First-principles data

Task: estimate the r2SCAN ΔSCF result for Bi on Si's site next to Sn on Si's site in diamond cubic Si (Fd-3m) (charge +1, atom: Sn with 3 Si at 2.51 Å and 1 Bi at 2.79 Å, part of the defect) (remark: such values missed their lab check, which had only other elements; one k-point can split like atoms by about 0.3 eV).
Answer: Sn 3d XPS chemical shift vs. Sn on the Si site (q = 0) 0.51 eV, Sn 3d BE shift due to initial-state effects, relative to the Sn-on-Si defect at q = 0 0.56 eV and Sn 3d XPS shift due to final-state effects (referenced to tin substituting for silicon in the 0 charge state) -0.05 eV

Task: estimate the PBEsol ΔSCF on r2SCAN geometries result for F incorporated on the O sublattice adjacent to Zn incorporated on the Sn sublattice (FO–ZnSn) in tetragonal rutile SnO2 (charge -1, atom: Sn with 5 O at 1.99 to 2.09 Å and 1 F at 2.13 Å, 2.1 Å from the defect) (remark: such values missed their lab check, which had only other elements).
Answer: ΔE_B(Sn 3d) relative to the perfect crystal -0.14 eV

Q: What does PBEsol ΔSCF on r2SCAN geometries give for Sn incorporated on the Si sublattice adjacent to H at an interstitial site (Sn_Si–H_i) in α-quartz SiO2 (P3_221) (charge -1, atom: Sn with 3 O at 2.04 to 2.08 Å, part of the defect) (remark: such values missed their lab check, which had only other elements)?
A: The Sn 3d XPS chemical shift vs. Sn on the Si site (q = 0) is -2.87 eV.

Task: estimate the HSE06 ΔSCF on r2SCAN geometries result for Sn incorporated on the Hf sublattice adjacent to H at an interstitial site (Sn_Hf–H_i) in monoclinic HfO2 (P2_1/c) (charge -1, atom: Sn with 7 O at 2.01 to 2.40 Å, part of the defect) (remark: such values missed their lab check, which had only other elements).
Answer: Sn 3d XPS chemical shift vs. Sn on the Hf site (q = 0) -0.35 eV